Relaxed structures from a DFT study of the reaction O-H* + Ta(NMe2)5 → O-Ta(NMe2)4* + HNMe2 (first ligand exchange) on hydroxylated bixbyite In2O3(111), with 3.4 bridging OH per nm²

They can include metastable forms and reference structures, such as a clean host or a free molecule. Learned potentials proposed many of the starting structures, and made any amorphous part.

A slab (C8H35In48N4O78Ta), relaxed in r2SCAN+rVV10 with the first 49 atoms held:
174
Lattice="14.3236 0 0 -7.1618 12.4046 0 0 0 30" pbc="T T F"
H 4.276 0.312 6.001
H 11.913 3.546 6
H 5.291 8.563 6
H 0.086 6.326 6.257
H -1.729 9.163 6.256
H 1.632 9.319 6.257
O 4.125 0.157 6.938
O 12.12 3.493 6.937
O 5.232 8.755 6.94
O -0.043 6.332 7.211
O 1.694 9.202 7.21
O -1.659 9.272 7.21
O 3.449 5.996 7.622
O -3.697 6.417 7.621
O 0.241 12.394 7.621
O 8.838 3.029 7.812
O 5.363 3.233 7.812
O 7.277 6.14 7.812
O 10.528 0.131 7.859
O 2.008 3.218 7.858
O 8.942 9.053 7.859
In -1.904 5.331 8.169
In 3.492 8.091 8.17
In -1.595 11.385 8.169
In 3.666 1.933 8.328
In 7.031 1.986 8.265
In 10.812 2.209 8.328
In 9.084 5.096 8.264
In 5.364 5.319 8.264
In 7 8.26 8.328
In -0.003 8.269 8.389
In 1.7 5.216 8.525
In -3.497 8.32 8.525
In 1.79 11.269 8.525
In 0.347 2.245 8.673
In -5.394 10.978 8.673
In 5.04 11.583 8.672
O 1.87 0.644 8.817
O 12.826 1.298 8.816
O 6.782 10.46 8.818
O -0.257 4.351 9.133
O 3.517 10.007 9.134
O -3.268 10.448 9.133
O 5.279 0.783 9.196
O 11.002 4.181 9.196
O 5.197 7.437 9.195
O -1.653 7.294 9.305
O 1.667 7.327 9.305
O -0.021 10.185 9.306
O 7.269 2.268 10.346
O 8.706 5.203 10.325
O 5.408 4.93 10.355
O 10.536 1.85 10.505
O 3.486 2.356 10.549
O 7.453 8.227 10.517
O 1.95 4.871 10.717
O -3.907 8.285 10.681
O 1.961 11.637 10.683
O 0.288 2.026 10.848
O -5.554 11.137 10.84
O 5.257 11.635 10.828
In 2.062 0.868 11.142
In 5.404 1.306 11.224
In 12.518 1.346 11.16
In 10.502 4.053 11.208
In 5.58 7.071 11.19
In 6.886 10.193 11.17
In -0.024 4.155 11.304
In -3.575 10.337 11.302
In 3.578 10.333 11.315
In 8.751 1.203 11.435
In 7.124 4.139 11.4
In 1.778 6.923 11.434
In 8.909 6.987 11.446
In -2.064 7.407 11.447
In 0.272 10.485 11.446
In 3.798 4.189 11.584
O -0.279 6.305 11.765
O 1.892 9.003 11.79
O -1.601 9.534 11.762
O -3.254 12.376 11.944
O -1.937 3.385 11.964
O 5.198 9.025 11.96
O 6.879 0.049 12.095
O 10.845 5.941 12.124
O 3.76 6.406 12.111
O 8.874 3.339 12.358
O 7.018 6.057 12.352
O 5.516 3.059 12.489
O 12.551 0.881 13.24
O 1.718 0.986 13.265
O 7.188 10.539 13.3
O 9.147 0.839 13.419
O 0.283 4.073 13.436
O 9.037 7.514 13.451
O -3.871 10.182 13.476
O 3.586 10.66 13.472
O 3.296 4.077 13.718
O -1.866 7.642 13.805
O 0.364 10.205 13.794
In -0.37 6.07 13.938
O 1.532 6.951 13.925
In -1.763 9.705 13.936
In 2.109 9.107 13.971
In 5.381 9.48 14.117
In -3.722 12.301 14.102
In -0.038 0.07 14.195
In -1.669 3.023 14.158
In 3.621 6.179 14.227
In 7.348 0.019 14.271
In -3.666 6.351 14.328
In 10.83 0.18 14.442
In 1.71 2.872 14.428
In 8.984 2.964 14.421
In 7.335 6.359 14.417
In 8.755 9.33 14.468
In 5.245 3.229 14.658
O -1.78 11.655 14.706
O 7.084 2.118 14.786
O -2.011 5.061 14.768
O 5.504 5.375 14.771
O 3.809 8.204 14.796
O 8.958 5.067 14.885
O 10.869 2.267 15.045
O 6.928 8.353 15.041
O -0.09 1.94 15.184
O 3.509 1.642 15.384
O -5.492 11.421 15.366
O 5.433 11.439 15.384
O -4.113 8.136 15.696
O 1.913 11.892 15.671
H 5.525 11.345 16.338
H -5.321 11.61 16.297
O 2.184 3.769 16.359
H -4.231 8.001 16.641
H 1.852 12.104 16.607
H 0.409 1.957 16.716
H -2.618 12.067 16.659
H 5.967 1.214 17.01
N 5.121 3.159 16.958
H 6.44 4.796 17.187
H 4.728 5.22 17.242
Ta 3.086 2.449 17.287
H 7.116 2.521 17.28
C 6.096 2.185 17.484
C 5.456 4.467 17.537
H -3.645 10.947 17.578
C -3.031 11.865 17.645
N 0.722 1.918 17.717
H -6.441 12.209 17.823
H 13.434 0.566 17.883
H 0.27 3.96 17.863
N 3.377 0.58 18.174
C 0.157 0.655 18.204
H -1.086 2.889 18.262
H 2.116 5.138 18.296
H -2.188 11.61 18.308
C -0.002 3.029 18.354
H 5.975 2.071 18.569
H 5.486 4.407 18.629
N 3.125 3.448 19.041
C 2.623 4.807 19.199
H 0.178 0.612 19.293
H 0.262 3.088 19.412
H 3.444 5.505 19.414
H -4.896 11.685 19.436
C 2.873 0.198 19.48
H 2.268 0.987 19.923
H 1.924 4.863 20.044
H 4.352 2.12 20.126
C 3.849 3.076 20.244
H -3.458 12.385 20.169
H 4.603 3.831 20.502
H 3.166 3.005 21.104

A slab (C8H35In48N4O78Ta), relaxed in r2SCAN+rVV10 with the first 49 atoms held:
174
Lattice="14.3236 0 0 -7.1618 12.4046 0 0 0 30" pbc="T T F"
H 4.276 0.312 6.001
H 11.913 3.546 6
H 5.291 8.563 6
H 0.086 6.326 6.257
H -1.729 9.163 6.256
H 1.632 9.319 6.257
O 4.125 0.157 6.938
O 12.12 3.493 6.937
O 5.232 8.755 6.94
O -0.043 6.332 7.211
O 1.694 9.202 7.21
O -1.659 9.272 7.21
O 3.449 5.996 7.622
O -3.697 6.417 7.621
O 0.241 12.394 7.621
O 8.838 3.029 7.812
O 5.363 3.233 7.812
O 7.277 6.14 7.812
O 10.528 0.131 7.859
O 2.008 3.218 7.858
O 8.942 9.053 7.859
In -1.904 5.331 8.169
In 3.492 8.091 8.17
In -1.595 11.385 8.169
In 3.666 1.933 8.328
In 7.031 1.986 8.265
In 10.812 2.209 8.328
In 9.084 5.096 8.264
In 5.364 5.319 8.264
In 7 8.26 8.328
In -0.003 8.269 8.389
In 1.7 5.216 8.525
In -3.497 8.32 8.525
In 1.79 11.269 8.525
In 0.347 2.245 8.673
In -5.394 10.978 8.673
In 5.04 11.583 8.672
O 1.87 0.644 8.817
O 12.826 1.298 8.816
O 6.782 10.46 8.818
O -0.257 4.351 9.133
O 3.517 10.007 9.134
O -3.268 10.448 9.133
O 5.279 0.783 9.196
O 11.002 4.181 9.196
O 5.197 7.437 9.195
O -1.653 7.294 9.305
O 1.667 7.327 9.305
O -0.021 10.185 9.306
O 5.481 4.933 10.309
O 8.726 5.177 10.336
O 7.343 2.182 10.354
O 3.466 2.344 10.494
O 7.475 8.199 10.51
O 10.543 1.828 10.554
O 1.916 4.906 10.683
O -3.874 8.283 10.703
O 1.963 11.66 10.696
O 0.284 2.025 10.841
O -5.554 11.129 10.836
O 5.245 11.64 10.842
In 2.048 0.872 11.127
In 6.886 10.181 11.135
In 5.423 1.267 11.204
In 12.536 1.333 11.169
In 10.513 4.032 11.207
In 5.588 7.055 11.194
In 0 4.147 11.313
In -3.572 10.325 11.331
In 7.17 4.094 11.368
In 3.804 4.229 11.392
In 3.546 10.309 11.352
In 0.254 10.528 11.378
In 1.767 6.98 11.493
In 8.918 6.967 11.452
In -2.05 7.402 11.478
In 8.785 1.175 11.581
O -0.304 6.261 11.78
O -1.925 3.378 11.95
O 5.207 9.032 11.885
O -1.543 9.559 11.868
O -3.279 12.383 11.904
O 3.76 6.425 12.042
O 1.753 9.109 11.972
O 10.85 5.92 12.128
O 6.886 0.014 12.202
O 5.558 3.04 12.317
O 8.915 3.273 12.394
O 7.005 6 12.37
O 12.637 0.924 13.31
O 1.619 0.991 13.266
O 7.21 10.475 13.269
O 3.301 4.081 13.394
O 9.027 7.467 13.443
O 0.26 3.956 13.493
O -3.881 10.167 13.481
O 3.631 10.631 13.473
O 9.064 0.765 13.668
O 1.519 6.946 13.764
O -1.863 7.638 13.824
In -0.342 6.044 13.963
In 5.413 9.407 14.05
In -1.744 9.706 14.046
In -3.771 12.365 14.05
In -1.689 3.046 14.11
In 3.524 6.05 14.241
In 2.115 9.079 14.249
In 7.16 12.395 14.185
In -3.666 6.348 14.328
In 7.139 0.189 14.431
In 1.881 2.949 14.447
In 5.157 3.234 14.382
In 7.285 6.29 14.443
In 8.763 9.281 14.443
In 10.881 0.099 14.504
In 8.995 2.986 14.479
O 3.93 8.068 14.595
O -1.915 11.696 14.643
O 7.002 2.335 14.741
O 0.33 10.234 14.748
O -2.002 5.055 14.773
O 8.974 5.066 14.912
O 5.46 5.267 14.868
O 3.646 1.861 15.009
O 10.908 2.239 15.039
O 6.949 8.305 15.044
O 0.028 1.938 15.384
O -5.486 11.42 15.373
O 5.564 11.425 15.377
O 2.266 4.738 15.698
O -4.15 8.087 15.712
O 2.615 11.314 15.97
H 1.114 6.617 16.208
H -0.195 7.849 16.168
H -0.108 1.944 16.338
H 5.606 11.294 16.33
H -5.402 11.56 16.322
N 1.737 8.611 16.546
H -2.075 10.536 16.466
H 2.562 4.632 16.607
H -4.393 7.879 16.619
N 7.401 0.22 16.717
H 9.339 1.121 16.734
C 0.739 7.547 16.652
H 7.965 2.245 16.948
Ta 1.142 10.658 16.906
H -1.861 12.394 16.893
H 3.297 7.223 16.961
H 5.887 1.625 17.139
H -2.238 8.863 17.055
H 3.746 8.909 17.134
C 8.354 1.247 17.18
C 6.108 0.568 17.324
C 2.932 8.203 17.291
C -1.943 9.887 17.333
H 0.505 7.319 17.697
N -0.585 9.927 17.823
H 3.964 11.06 17.866
H -2.67 10.224 18.094
H 8.479 1.19 18.269
H 6.134 0.404 18.409
H 2.716 8.143 18.368
N 2.024 11.039 18.655
C 3.453 11.263 18.804
H -1.016 8.141 18.875
C -0.54 9.119 19.032
H 3.653 12.303 19.095
H 0.483 8.945 19.367
H 3.87 10.613 19.586
H 0.283 11.346 19.798
H -1.09 9.602 19.856
C 1.363 11.347 19.914
H 1.671 12.342 20.263
H 1.637 10.631 20.701

A slab (C8H35In48N4O78Ta), relaxed in r2SCAN+rVV10 with the first 49 atoms held:
174
Lattice="14.3236 0 0 -7.1618 12.4046 0 0 0 30" pbc="T T F"
H 4.276 0.312 6.001
H 11.913 3.546 6
H 5.291 8.563 6
H 0.086 6.326 6.257
H -1.729 9.163 6.256
H 1.632 9.319 6.257
O 4.125 0.157 6.938
O 12.12 3.493 6.937
O 5.232 8.755 6.94
O -0.043 6.332 7.211
O 1.694 9.202 7.21
O -1.659 9.272 7.21
O 3.449 5.996 7.622
O -3.696 6.416 7.621
O 0.241 12.394 7.621
O 8.838 3.029 7.812
O 5.363 3.233 7.812
O 7.277 6.14 7.812
O 10.528 0.13 7.859
O 2.008 3.218 7.858
O 8.942 9.052 7.859
In -1.904 5.331 8.169
In 3.492 8.091 8.17
In -1.595 11.385 8.169
In 3.666 1.933 8.328
In 7.031 1.986 8.265
In 10.812 2.209 8.328
In 9.084 5.096 8.264
In 5.364 5.319 8.264
In 7 8.26 8.328
In -0.003 8.269 8.389
In 1.7 5.216 8.525
In -3.497 8.32 8.525
In 1.79 11.269 8.525
In 0.347 2.245 8.673
In -5.394 10.978 8.673
In 5.04 11.583 8.672
O 1.87 0.644 8.817
O 12.826 1.298 8.816
O 6.782 10.46 8.818
O -0.257 4.351 9.133
O 3.517 10.007 9.134
O -3.268 10.448 9.133
O 5.279 0.783 9.196
O 11.002 4.181 9.196
O 5.198 7.437 9.195
O -1.653 7.294 9.305
O 1.667 7.327 9.305
O -0.021 10.185 9.306
O 7.327 2.246 10.327
O 5.459 4.936 10.324
O 8.728 5.193 10.337
O 10.549 1.836 10.542
O 3.472 2.357 10.521
O 7.46 8.209 10.52
O 1.938 4.902 10.691
O -3.903 8.276 10.689
O 1.964 11.644 10.706
O 0.298 2.029 10.842
O -5.558 11.141 10.843
O 5.251 11.641 10.848
In 2.05 0.873 11.163
In 5.384 1.319 11.18
In 12.548 1.342 11.151
In 10.504 4.036 11.208
In 5.578 7.065 11.2
In 6.886 10.185 11.157
In 0.006 4.153 11.307
In -3.578 10.336 11.304
In 3.558 10.301 11.34
In 7.167 4.121 11.365
In 8.767 1.185 11.496
In 3.812 4.237 11.452
In 1.791 6.96 11.482
In 8.911 6.979 11.458
In -2.057 7.392 11.454
In 0.287 10.465 11.463
O -0.29 6.261 11.777
O -1.607 9.535 11.764
O -1.923 3.389 11.932
O 1.881 9.031 11.857
O 5.211 9.03 11.927
O -3.271 12.394 11.948
O 6.849 0.077 12.047
O 10.848 5.917 12.131
O 3.777 6.417 12.113
O 5.602 3.044 12.385
O 8.891 3.273 12.388
O 7.004 6.018 12.375
O 12.678 0.95 13.284
O 1.636 0.986 13.307
O 7.199 10.477 13.299
O 0.273 3.958 13.483
O 3.325 4.08 13.456
O 9.039 7.467 13.461
O -3.884 10.193 13.473
O 3.616 10.636 13.496
O 9.065 0.763 13.583
O 1.502 6.987 13.815
O -1.86 7.629 13.794
O 0.335 10.332 13.755
In -1.777 9.696 13.939
In -0.334 6.046 13.953
In -1.676 3.069 14.089
In 5.381 9.403 14.081
In -3.725 12.349 14.104
In 7.134 0.085 14.159
In 2.057 9.135 14.197
In -7.156 12.394 14.225
In 3.509 6.067 14.302
In -3.659 6.339 14.323
In 10.922 0.161 14.402
In 5.199 3.19 14.449
In 7.292 6.279 14.445
In 8.761 9.286 14.449
In 1.887 2.941 14.464
In 8.952 2.939 14.465
O 3.858 8.112 14.744
O -1.99 5.064 14.781
O -1.852 11.629 14.787
O 7.016 2.122 14.899
O 8.961 5.032 14.895
O 5.475 5.239 14.908
O 3.664 1.843 15.042
O 10.895 2.27 14.965
O 6.942 8.29 15.028
O 0.027 1.955 15.394
O -5.468 11.407 15.395
O 5.547 11.465 15.386
O 2.206 4.757 15.706
O -4.09 8.126 15.694
O 2.645 11.675 16.037
H -0.612 8.802 16.083
H -0.124 1.958 16.346
H 0.937 7.084 16.348
H -0.168 10.512 16.292
H -5.413 11.525 16.35
H 5.391 11.507 16.354
N 1.453 9.143 16.479
H 2.402 4.701 16.646
H -4.229 7.979 16.633
C 0.043 9.502 16.638
H 2.603 7.417 16.837
C 1.574 7.757 16.938
H 5.614 9.301 16.913
H 10.87 1.195 17.136
H 5.044 7.654 17.124
H 0.277 12.357 17.431
Ta 2.806 10.67 17.543
C 5.174 8.615 17.636
H 12.543 1.286 17.697
H -0.268 9.431 17.69
C 11.538 0.9 17.942
H 1.261 7.652 17.986
N 4.402 11.863 18.14
N 3.926 9.128 18.156
H 5.907 8.474 18.444
C 0.369 12.22 18.507
N 1.468 11.324 18.833
H 11.224 1.424 18.858
H -0.585 11.829 18.883
H 6.388 11.901 18.871
H 7.693 0.804 18.956
H 3.436 7.303 19.099
C 5.382 11.559 19.166
C 3.494 8.378 19.318
H 5.427 10.491 19.361
H 2.5 8.686 19.654
H 5.148 12.072 20.112
H 4.194 8.507 20.159
C 1.724 11.278 20.261
H 2.644 10.733 20.481
H 1.839 12.292 20.665
H 0.901 10.791 20.801

A slab (C8H35In48N4O78Ta), relaxed in r2SCAN+rVV10 with the first 49 atoms held:
174
Lattice="14.3236 0 0 -7.1618 12.4046 0 0 0 30" pbc="T T F"
H 4.276 0.312 6.001
H 11.913 3.546 6
H 5.291 8.563 6
H 0.086 6.326 6.257
H -1.729 9.163 6.256
H 1.632 9.319 6.257
O 4.125 0.157 6.938
O 12.12 3.493 6.937
O 5.232 8.755 6.94
O -0.043 6.332 7.211
O 1.694 9.202 7.21
O -1.659 9.272 7.21
O 3.449 5.996 7.622
O -3.697 6.417 7.621
O 0.241 12.394 7.621
O 8.838 3.029 7.812
O 5.363 3.233 7.812
O 7.277 6.14 7.812
O 10.528 0.131 7.859
O 2.008 3.218 7.858
O 8.942 9.053 7.859
In -1.904 5.331 8.169
In 3.492 8.091 8.17
In -1.595 11.385 8.169
In 3.666 1.933 8.328
In 7.031 1.986 8.265
In 10.812 2.209 8.328
In 9.084 5.096 8.264
In 5.364 5.319 8.264
In 7 8.26 8.328
In -0.003 8.269 8.389
In 1.7 5.216 8.525
In -3.497 8.32 8.525
In 1.79 11.269 8.525
In 0.347 2.245 8.673
In -5.394 10.978 8.673
In 5.04 11.583 8.672
O 1.87 0.644 8.817
O 12.826 1.298 8.816
O 6.782 10.46 8.818
O -0.257 4.351 9.133
O 3.517 10.007 9.134
O -3.268 10.448 9.133
O 5.279 0.783 9.196
O 11.002 4.181 9.196
O 5.197 7.437 9.195
O -1.653 7.294 9.305
O 1.667 7.327 9.305
O -0.021 10.185 9.306
O 7.315 2.246 10.328
O 5.45 4.945 10.328
O 8.721 5.208 10.331
O 10.547 1.84 10.535
O 3.48 2.344 10.528
O 7.449 8.217 10.527
O 1.945 4.884 10.687
O -3.908 8.277 10.691
O 1.957 11.65 10.694
O 0.297 2.023 10.845
O -5.561 11.139 10.85
O 5.262 11.645 10.844
In 2.056 0.873 11.175
In 5.409 1.291 11.202
In 12.541 1.345 11.16
In 10.499 4.045 11.207
In 5.565 7.073 11.207
In 6.886 10.186 11.174
In 0.006 4.143 11.307
In -3.583 10.333 11.313
In 3.575 10.334 11.31
In 7.16 4.133 11.364
In 8.756 1.196 11.481
In 3.82 4.219 11.465
In 1.787 6.927 11.453
In 8.902 6.986 11.466
In -2.06 7.389 11.455
In 0.264 10.492 11.451
O -0.293 6.252 11.773
O 1.894 9.024 11.763
O -1.611 9.531 11.771
O -1.926 3.393 11.927
O 5.195 9.038 11.952
O -3.264 12.384 11.953
O 6.867 0.061 12.125
O 10.839 5.927 12.137
O 3.768 6.421 12.13
O 5.6 3.044 12.381
O 8.882 3.311 12.378
O 6.997 6.031 12.377
O 12.664 0.94 13.292
O 1.651 0.977 13.319
O 7.177 10.488 13.322
O 9.102 0.817 13.509
O 0.277 3.95 13.482
O 3.327 4.07 13.469
O 9.025 7.489 13.468
O -3.884 10.202 13.495
O 3.603 10.664 13.481
O 1.494 6.985 13.789
O -1.859 7.624 13.806
O 0.368 10.233 13.752
In 2.107 9.093 13.942
In -1.775 9.685 13.948
In -0.339 6.036 13.957
In -1.674 3.063 14.079
In 5.361 9.425 14.117
In -3.678 12.342 14.116
In 14.318 0.002 14.229
In 7.3 0.005 14.309
In 3.5 6.056 14.323
In 10.655 6.346 14.33
In 10.853 0.183 14.448
In 1.894 2.93 14.47
In 8.945 2.959 14.455
In 5.229 3.168 14.453
In 7.281 6.292 14.451
In 8.748 9.298 14.472
O -1.996 5.058 14.776
O 3.784 8.143 14.764
O -1.786 11.6 14.795
O 7.041 2.111 14.904
O 10.894 2.291 14.937
O 8.955 5.051 14.896
O 5.468 5.237 14.895
O 3.679 1.834 15.046
O 6.909 8.301 15.045
O 0.035 1.944 15.397
O -5.504 11.403 15.413
O 5.431 11.487 15.4
O 2.168 4.794 15.692
O -4.106 8.126 15.7
O 1.971 11.807 15.816
H 0.555 9.683 15.911
H -0.145 1.94 16.345
H 5.336 11.411 16.366
H -5.447 11.514 16.369
H 1.201 8.094 16.457
H 2.327 4.773 16.641
H -4.215 7.989 16.645
C 0.75 9.054 16.782
H 4.119 9.196 16.874
H 12.149 2.195 17.146
H 10.069 2.983 17.054
H -0.236 8.791 17.209
H 8.654 2.062 17.621
H 5.722 9.528 17.559
Ta 2.41 11.645 17.642
N 1.574 9.757 17.723
N 10.519 1.081 17.837
C 9.703 2.29 17.823
C 4.642 9.521 17.774
H -0.524 11.388 17.827
H 12.567 0.614 17.857
C 11.903 1.475 17.944
N 4.177 10.825 18.23
H 4.479 8.754 18.544
H 6.201 0.5 18.62
C -0.374 11.981 18.73
H 9.752 2.827 18.783
H 2.007 7.998 18.818
H 12.121 1.976 18.903
N 1.031 12.285 18.936
C 1.637 9.023 18.969
H 0.643 8.942 19.437
H 5.91 11.269 19.377
C 4.819 11.173 19.486
H -0.791 11.421 19.58
H 2.299 9.518 19.683
H 4.437 12.116 19.876
C 8.385 0.685 20.122
H 7.82 1.626 20.07
H 4.645 10.392 20.241
H 9.438 0.927 20.256
H 8.037 0.146 21.015
